DFT results

With LDA, we obtain for beta-I<sub>2</sub>Pt(0 0 1) (13.4-Å-thick slab) an IP of 5.98 eV.

With PBE, we obtain for the neutral point defect N<sub>i</sub> in BGaNSb (space group #156) (36-atom host supercell) a mean density of states in a window of roughly ±0.4 eV centred on E<sub>F</sub> of 0.148 states/eV per atom.

Calculations on scheelite O<sub>4</sub>SrW(0 0 1) (5.9-Å-thick slab) with PET-MAD-S 1.6 (machine-learned potential) yield a surface formation energy of 0.53 J m-2.

Calculations on CGeSi<sub>2</sub> (space group #156) with r2SCAN (remark: doubtful: it includes the strain energy of another functional's geometry) yield an E<sub>mix</sub> (ref. SiC and SiGe, both P63mc) of 511.9 meV per atom.

Calculations on Pb substituting for Ga in a sheet of InGaSe2 (1 in 9) with PBEsol yield a lattice parameter a of 3.903 Å, a thickness d from the bottommost to the topmost atom of 5.336 Å, an average nearest-neighbor distance at the 4-coordinate dopant site of 2.846 Å and a per-atom area change ΔA/A<sub>0</sub> of 1.986 %.

With PBE, we obtain for a 2D slab of FeS a lattice parameter a of 3.590 Å, a mean nearest-neighbour (NN) spacing of 2.170 Å, a thickness d from the bottommost to the topmost atom of 2.437 Å and a mean interatomic distance between sulfur and its 4 nearest neighbouring atoms of 2.170 Å.

Calculations on AlBiS<sub>3</sub> (space group #156) with PBE+D3(BJ) yield a mean atomic volume of 23.6 Å^3/atom.

With PBE+D3(BJ), we obtain for Ga<sub>3</sub>H<sub>2</sub>P<sub>3</sub> (space group #160) a lattice parameter a of 3.862 Å and a unit-cell edge length c of 32.06 Å.

Calculations on Mn4Ru2SiGe (space group P-4m2) with vdW-DF (remark: doubtful) yield a mean density of states in a window of roughly ±0.4 eV centred on E<sub>F</sub> of 0.490 states/eV per atom and a largest atomic spin magnetic moment of 2.620 μ_B.

With r2SCAN, we obtain for the (001) surface of Nb2VCN2 (space group I4/mmm) (20.0 Å film) a mean density of states in a window of roughly ±0.2 eV centred on E<sub>F</sub> of 0.521 states/eV per atom.

Calculations on the neutral point defect As<sub>Se</sub> in AsSe<sub>3</sub>Tl<sub>3</sub> (space group #160) (28-atom host supercell) with PBE yield a calculated maximum bandgap in the neighbourhood of the Fermi energy of 0.476 eV and a calculated gap between the highest occupied and lowest unoccupied levels of 0.000 eV. In the lab, undoped AsSe3Tl3 (R3m) shows a band gap of 1.3 eV.

With LDA, we obtain for the point defect Nb<sub>Ta</sub> in SiTa<sub>2</sub> (space group #72) (biaxial ε<sub>∥</sub> = -1% on (100), 25% Nb) a mean density of states in a window of roughly ±0.4 eV centred on E<sub>F</sub> of 0.615 states/eV per atom.

With PBEsol, we obtain for a 2D slab of CuHf<sub>2</sub>LiSe<sub>5</sub> (space group #63) (2L) an IP of 4.60 eV.

Calculations on ScGaAl6N8 (space group F-43m) with MACE-MPA-0 (machine-learned potential) yield a B<sub>0</sub> of 177 GPa.

Calculations on a (10-10)-cut slab of BN (about 9 Å thick, with indium in place of the outermost boron) with BLYP yield an IP of 4.15 eV.

With PW91, we obtain for bcc Li a mean density of states in a window of roughly ±0.4 eV centred on E<sub>F</sub> of 0.477 states/eV per atom.

Calculations on AsGaInP(11-20) (space group #160) (4.1-Å-thick slab) with PET-OMAD-S (machine-learned potential) yield a surface formation energy of 0.50 J m-2.

With RPBE, we obtain for CGe<sub>4</sub>PbSi<sub>3</sub>Sn (space group #8) a mean density of states in a window of roughly ±0.4 eV centred on E<sub>F</sub> of 0.183 states/eV per atom.

With MS2, we obtain for the point defect Ge<sub>Al</sub> in B2 AlNi (space group #221) (substituted fraction x = 1/16) (remark: doubtful: it includes the strain energy of another functional's geometry) a ΔE<sub>sub</sub> of 0.84 eV.

With PBEsol, we obtain for BiNaSSe(11-20) (space group #160) (4.1-Å-thick slab) a surface formation energy of 0.32 J m-2.

Calculations on a (11-20)-cut slab of B<sub>2</sub>Y (about 10 Å thick, with hafnium in place of the outermost yttrium) with LDA yield a workfunction of 4.17 eV.

With PBE0@PBE, we obtain for 2H-AsGa(10-10) (7.0-Å-thick slab) an IP of 5.72 eV. Measurements on AsGa (F-43m) find an ionisation energy of 5.56 eV.

With SevenNet-l3i5 (machine-learned potential), we obtain for SrCaSn2O6 (space group Fm-3m) an enthalpy of formation of -2.12 eV/atom.

Calculations on Mg3P2 (space group Pn-3m) with HSE06@PBE yield a calculated band gap E<sub>g</sub> of 1.80 eV. Experimentally, Mg3P2 (Ia-3) has a band gap of 1.6 eV (approximate value).